First-principles data

[revPBE] cesium hafnium fluoride (Cs2HfF6) (space group P-3m1): highest phonon at Γ with LO-TO splitting = 542 cm⁻¹
[B3LYP] palmierite-type Ba3V2O8: highest phonon at Γ with LO-TO splitting = 940 cm⁻¹
[DFT (LDA)] rock-salt RbI (space group Fm-3m): highest phonon at Γ with LO-TO splitting = 109 cm⁻¹, LO phonon at Γ = 109 cm⁻¹; vs measured: zone-centre LO phonon = 106 cm⁻¹ (NaCl structure, hyper-Raman)
[vdW-DF3-opt2] MgFe2O4 (space group Imma) (remark: the same as without the splitting, since it is a metal in vdW-DF3-opt2): highest phonon at Γ with LO-TO splitting = 619 cm⁻¹
[r2SCAN+D3] rock-salt NiO (remark: D3 may have made this false; with HSE06's ε∞): highest phonon at Γ with LO-TO splitting = 602 cm⁻¹, LO phonon at Γ = 602 cm⁻¹; vs measured: zone-centre LO phonon = 580 cm⁻¹
[BLYP] CdI2-type ZrSe2 (remark: it relaxed far from the starting structure): highest phonon at Γ with LO-TO splitting = 235 cm⁻¹
[PBE+D3] nickel tungsten oxide (NiWO4) (space group P2/c): highest phonon at Γ with LO-TO splitting = 824 cm⁻¹
[PBE0] Al2W3O12 (space group Pbcn): highest phonon at Γ with LO-TO splitting = 1081 cm⁻¹
[vdW-DF-cx] 1T-TiSe2 (remark: the same as without the splitting, since it is a metal in vdW-DF-cx): highest phonon at Γ with LO-TO splitting = 305 cm⁻¹
[DFT (LDA)] rock-salt TmTe, explicit 4f valence electrons (remark: the same as without the splitting, since it is a metal in LDA): highest phonon at Γ with LO-TO splitting = 139 cm⁻¹; vs measured: zone-centre LO phonon = 146 cm⁻¹ (IR reflectivity)
[PBEsol+U, on the crystal relaxed again in that, with a U of 3.9 eV on Mn] B1 MnO: highest phonon at Γ with LO-TO splitting = 513 cm⁻¹, LO phonon at Γ = 513 cm⁻¹; vs measured: zone-centre LO phonon = 552 cm⁻¹ (infrared reflectivity oscillator fit)
[PBE+D3] perovskite KMgF3 (space group Pm-3m): highest phonon at Γ with LO-TO splitting = 543 cm⁻¹
[DFT (LDA)] KTaO3 (space group Pm-3m): highest phonon at Γ with LO-TO splitting = 816 cm⁻¹
[BLYP] K3YF6 (space group P21/c): highest phonon at Γ with LO-TO splitting = 440 cm⁻¹
[DFT (LDA)] AgAuTe4 (space group P2/c) (remark: the same as without the splitting, since it is a metal in LDA): highest phonon at Γ with LO-TO splitting = 171 cm⁻¹
[PBE0] 211 MAX phase Nb2AlC (remark: the same as without the splitting, since it is a metal in PBE0): highest phonon at Γ with LO-TO splitting = 669 cm⁻¹
[PBE+D3] B1 RbCl: highest phonon at Γ with LO-TO splitting = 171 cm⁻¹, LO phonon at Γ = 171 cm⁻¹; vs measured: zone-centre LO phonon = 171 cm⁻¹
[revPBE+D3] 1T-ZrS2 (space group P-3m1): highest phonon at Γ with LO-TO splitting = 351 cm⁻¹
[r2SCAN+rVV10, harmonic] orthorhombic Sb2Se3: highest phonon at Γ with LO-TO splitting = 230 cm⁻¹
[r2SCAN0] ZrSiS (space group P4/nmm) (remark: the same as without the splitting, since it is a metal in r²SCAN0): highest phonon at Γ with LO-TO splitting = 352 cm⁻¹
[hybrid DFT (HSE06)] fluorite CaF2: highest phonon at Γ with LO-TO splitting = 469 cm⁻¹, LO phonon at Γ = 469 cm⁻¹; vs measured: zone-centre LO phonon = 482 cm⁻¹ (fluorite, F1u mode, infrared)
[RPBE] rock-salt YbS (space group Fm-3m) (remark: the same as without the splitting, since it is a metal in RPBE): highest phonon at Γ with LO-TO splitting = 195 cm⁻¹; vs measured: zone-centre LO phonon = 276 cm⁻¹ (77 K, IR)
[revPBE] niobium bromide (Nb3Br8) (space group R-3m) (remark: it relaxed far from the starting structure): highest phonon at Γ with LO-TO splitting = 289 cm⁻¹
[revPBE] zinc-blende GaP: highest phonon at Γ with LO-TO splitting = 375 cm⁻¹, LO phonon at Γ = 375 cm⁻¹; vs measured: zone-centre LO phonon = 402 cm⁻¹ (zincblende, 298 K)
[PBE+D3] T′-Nd2CuO4 (remark: the same as without the splitting, since it is a metal in PBE+D3): highest phonon at Γ with LO-TO splitting = 505 cm⁻¹
[DFT (LDA)] pyrophanite (MnTiO3) (space group R-3): highest phonon at Γ with LO-TO splitting = 642 cm⁻¹
[vdW-DF3-opt2] orthorhombic PdSe2 (space group Pbca) (remark: the same as without the splitting, since it is a metal in vdW-DF3-opt2): highest phonon at Γ with LO-TO splitting = 197 cm⁻¹
[rVV10] cubic diamond (C) (remark: the same as without the splitting, since it has no polar mode): highest phonon at Γ with LO-TO splitting = 1283 cm⁻¹; vs measured: zone-centre LO phonon = 1331 cm⁻¹ (diamond, degenerate with TO, Raman)
[PBE0] orthorhombic SrBi2Nb2O9: highest phonon at Γ with LO-TO splitting = 906 cm⁻¹
[DFT (PBEsol)] V2GeC (space group P6_3/mmc) (remark: the same as without the splitting, since it is a metal in PBEsol): highest phonon at Γ with LO-TO splitting = 700 cm⁻¹
[B3LYP] NaCl-type LaS (remark: the same as without the splitting, since it is a metal in B3LYP): highest phonon at Γ with LO-TO splitting = 246 cm⁻¹
[PBE+D3] rock-salt TiN (space group Fm-3m) (remark: the same as without the splitting, since it is a metal in PBE+D3): highest phonon at Γ with LO-TO splitting = 538 cm⁻¹